{"formula": "Si(110), with one H on each top Si atom", "case": "etch step (*Si)SiH3 → *SiH + SiH2(g) (SiH2 leaving; once the site has reacted with 2 H2), 1.25 nm² cell", "xc": "r²SCAN+rVV10", "remark": "this method missed its lab check on desorption; may include the relief of strain in an etched pit", "reaction energy ΔE with the products at infinite separation [eV]": 2.13}